Within rev-vdW-DF2 on r2SCAN+rVV10 geometries, the reaction Si-O + H2S → Si-SH + H-O of one molecule with one Si-O bond in amorphous silicon oxycarbide with 9% C and no H (modelled as Si42C10O64) (at one 1.68 Å bond picked for a low transition state, with the attacked Si bonded to 3 O and 1 C, and the leaving O to 2 Si at an angle of 125° to the bond) (remark: not checked against measurements; the glass is a bond-switching model) is found to have a relative energy ΔE of the reactant complex (free gas + empty glass = 0) of -0.48 eV.
The reaction Si-O + H2S → Si-SH + H-O of one molecule with one Si-O bond in a-SiO2 with OH:Si = 1:6 (Si36O75H6 cell) (at one 1.59 Å bond picked as typical, with the attacked Si bonded to 4 O, and the leaving O to 2 Si at an angle of 172° to the bond) was studied in PBE0-D3(BJ) on r2SCAN+rVV10 geometries (remark: not checked against measurements; the glass is a bond-switching model), where its relative energy ΔE of the reactant complex (free gas + empty glass = 0) equals 0.26 eV.